DFT results

SrMgSi2 (Pnma), (410) surface, ending in Si over Si and 2 Si | r²SCAN | electron work function: 3.74 eV
(100) orthorhombic Sc2NiIrAl4 surface (Amm2), Al-terminated, with ScNi beneath | r²SCAN | electron work function: 4.18 eV
SrPd3O4 (Pm-3n), (111) surface, ending in Sr over Pd3O4 | r²SCAN | electron work function: 2.89 eV
BaZn13 (Fm-3c), (111) surface, ending in Ba over 3 Zn | r²SCAN | electron work function: 2.81 eV
(010) orthorhombic Nb2Cr4Si5 surface (Ibam), CrSi-terminated, with Nb beneath | r²SCAN | electron work function: 4.50 eV
(01-12) rhombohedral Ti2Ru3As2 surface (R3m), terminated by half a layer of Ru, with As beneath | r²SCAN | electron work function: 4.69 eV
Ag3BiTe4 (C2/m), (001) surface, ending in Ag2Te2 over Te | r2SCAN+rVV10 | electron work function: 5.29 eV
HfGe (Fm-3m), (110) surface, ending in HfGe over HfGe | r²SCAN | electron work function: 4.42 eV
(11-21) hexagonal NdAuIn surface (P-62m), terminated by 2 Au, with 2 Nd beneath | r²SCAN | electron work function: 3.43 eV
V5Si (Cmmm), (001) surface, ending in V2Si over 3 V | r²SCAN | electron work function: 3.80 eV
froodite (PdBi2), (001) slab, Bi-terminated, with Bi and Pd beneath | r²SCAN | electron work function: 4.17 eV
(001) orthorhombic Sr4AgZn3 surface (Pmm2), Sr-terminated, with Zn, Zn, Sr, Sr and Zn beneath | r²SCAN | electron work function: 2.39 eV
(100) orthorhombic SrMg2Pt surface (Cmcm), SrMg2Pt-terminated, with SrMg2Pt beneath | r²SCAN | electron work function: 3.12 eV
(111) cubic Ba2InIrO6 surface (Fm-3m), In-terminated, with BaO3 beneath | r²SCAN | electron work function: 4.55 eV
(010) orthorhombic NdRh3Si2 surface (Imma), NdRh-terminated, with Si beneath | r²SCAN | electron work function: 3.78 eV
(0001) hexagonal Y3Mg3PtZn2 surface (P-62m), Y3Pt-terminated, with Mg3Zn2 beneath | r²SCAN | electron work function: 3.15 eV
(110) cubic HoPt2 surface (Fd-3m), HoPt-terminated, with Pt beneath | r²SCAN | electron work function: 3.38 eV
(10-11) hexagonal Mn3Ir surface (P6_3/mmc), terminated by 2 Mn, with MnIr beneath | r²SCAN | electron work function: 4.02 eV
(001) tetragonal LaYMn4Ge4 surface (P4/mmm), Ge-terminated, with 2 Mn beneath | r²SCAN | electron work function: 4.96 eV
(10-11) hexagonal tantalum disilicide surface, Si-terminated, with TaSi beneath | r²SCAN | electron work function: 4.57 eV [measured: TaSi2 (P6222): work function = 4.71 eV (298 K)]
V2FeGe (Ama2), (100) surface, ending in V over VFeGe | r²SCAN | electron work function: 3.38 eV
(111) Heusler ScNi2Sn surface, Ni-terminated, with Sn beneath | r²SCAN | electron work function: 4.26 eV
SrIn3 (P63/mmc), (10-10) surface, ending in Sr over In | r²SCAN | electron work function: 3.06 eV
La2Zn2SbAsO2 (P4mm), (001) surface, ending in half a plane of Sb over La | r²SCAN | electron work function: 5.24 eV